Calculated properties

Within rev-vdW-DF2, Al(C2H5)3 adsorbed on Al-terminated RuAl(100) precovered with 2.5 acac per nm² (1.61 nm² cell, acac: acetylacetonate) (remark: this method missed its lab check on clean surfaces; the clean surface's cell may differ in width) is found to have a ΔΔE_ads vs. clean surface (positive = weaker binding) of 0.52 eV. Within optB88-vdW//rev-vdW-DF2, atomic H adsorbed on Al/Ni-terminated NiAl(110) precovered with 0.6 Ni(Cp) per nm² (in-plane cell area 1.64 nm²) (remark: the same calculation in rev-vdW-DF2 missed its lab check on clean surfaces; the clean surface's cell may differ in width) is found to have a ΔΔE_ads vs. clean surface (positive = weaker binding) of -0.05 eV. Within RPBE//rev-vdW-DF2, N2H4 adsorbed on Ru(0001) precovered with 1.3 (Cp) per nm² (1.59 nm² cell) (remark: the same calculation in rev-vdW-DF2 missed its lab check on clean surfaces; the clean surface's cell may differ in width) is found to have a ΔΔE_ads vs. clean surface (positive = weaker binding) of 0.25 eV. H2 adsorbed on Ni/Si-terminated NiSi(111) precovered with 5.2 H per nm² (1.16 nm² cell) was studied in optB88-vdW//rev-vdW-DF2 (remark: the same calculation in rev-vdW-DF2 missed its lab check on clean surfaces; the search may have missed a lower arrangement of the layer; it binds differently on the clean surface), where its ΔΔE_ads vs. clean surface (positive = weaker binding) equals 0.06 eV. atomic H adsorbed on Mo(110) precovered with 24.0 B per nm² (1.75 nm² cell) was studied in rev-vdW-DF2 (remark: this method missed its lab check on clean surfaces; the search may have missed a lower arrangement of the layer; the clean surface's cell may differ in width), where its ΔΔE_ads vs. clean surface (positive = weaker binding) equals -0.05 eV. Within RPBE//rev-vdW-DF2, H2 adsorbed on Rh(111) precovered with 2.5 acac per nm² (1.57 nm² cell, acac: acetylacetonate) (remark: the same calculation in rev-vdW-DF2 missed its lab check on clean surfaces; it may split as it lands; the clean surface's cell may differ in width) is found to have a ΔΔE_ads vs. clean surface (positive = weaker binding) of 0.20 eV. Within rev-vdW-DF2, Al(C2H5)3 adsorbed on Al-terminated θ-CuAl2(001) precovered with 2.2 acac per nm² (1.83 nm² cell, acac: acetylacetonate) (remark: this method missed its lab check on clean surfaces; the surface itself rearranges; the layer rearranges into a higher form than its reference, and a lower one may exist; the layer has a lower arrangement that the search missed; the clean surface's cell may differ in width; it binds differently on the clean surface) is found to have a ΔΔE_ads vs. clean surface (positive = weaker binding) of 0.39 eV. SiH$_3$SiH$_2$SiH$_2$/CoSi$_2$(111) (Si-terminated, Si precoverage 16.1 nm⁻²) (in-plane cell area 1.12 nm²) was studied in RPBE//rev-vdW-DF2 (remark: the same calculation in rev-vdW-DF2 missed its lab check on clean surfaces; a pose with a barely broken bond is lower; an adsorbed state may be short-lived), where its ΔΔE_ads vs. clean surface (positive = weaker binding) equals 0.07 eV. SiH3Cl adsorbed on Si-terminated NiSi2(111) precovered with 2.6 dmap per nm² (1.54 nm² cell, dmap: 1-dimethylamino-2-propoxide) was studied in optB88-vdW//rev-vdW-DF2 (remark: the same calculation in rev-vdW-DF2 missed its lab check on clean surfaces; an adsorbed state may be short-lived; the clean surface's cell may differ in width), where its ΔΔE_ads vs. clean surface (positive = weaker binding) equals -0.29 eV.